We ran r2SCAN+rVV10 on C₅H₈LiNO₄ (space group P1) and found that its m_e* at 29° from [11−1] is 3.9 mₑ, its m_e* at 18° from [1−10] is 6.1 mₑ and its effective electron mass at 22° to the ab-plane normal is 22 mₑ.
We ran r2SCAN+rVV10 on VW₂Se₄S₂ (space group P3m1) and found that its avg. Bader vol. (V) is 9.2 Å3, its avg. Bader vol. (W) is 14.0 Å3, its avg. Bader vol. (Se) is 24.0 Å3 and its avg. Bader vol. (S) is 24.5 Å3.